Simulation summary

formula & symmetry & system & functional & result \\
\hline
tetragonal MgPtZn$_2$ & No. 139 & - & r²SCAN & critical temperature for superconductivity with Coulomb parameter μ* = 0.10 0.00 K; critical temperature for superconductivity with Coulomb parameter μ* = 0.16 0.00 K \\
trigonal YCu$_3$(OH)$_6$Cl$_3$ & No. 164 & - & r²SCAN & √⟨u²⟩ per Cartesian component for Y at 0 K 0.041 angstrom; √⟨u²⟩ per Cartesian component for Cu at 0 K 0.046 angstrom; √⟨u²⟩ per Cartesian component for O at 0 K 0.058 angstrom; √⟨u²⟩ per Cartesian component for H at 0 K 0.134 angstrom; √⟨u²⟩ per Cartesian component for Cl at 0 K 0.066 angstrom \\
orthorhombic titanium dioxide & No. 62 & mobile holes (h⁺) & HSE06 + SOC & 300 K Seebeck coefficient when doped to 1e+18 carriers per cubic centimeter 727 μV K⁻¹; 300 K Seebeck coefficient when doped to 1e+19 carriers per cubic centimeter 529 μV K⁻¹; 300 K Seebeck coefficient when doped to 1e+20 carriers per cubic centimeter 332 μV K⁻¹; 300 K Seebeck coefficient when doped to 1e+21 carriers per cubic centimeter 152 μV K⁻¹ \\
ZrZn2Ge2 & Cmcm & - & r²SCAN & electron–phonon coupling constant λ 0.42; proportion of the total e-ph coupling strength λ carried by the three lowest-lying branches 20 %; T$_c$ 0.41 K; superconducting critical temperature T$_c$ (anisotropic calculation) 0.44 K; Tc (McMillan) 0.49 K; Allen-Dynes superconducting critical temperature 0.50 K \\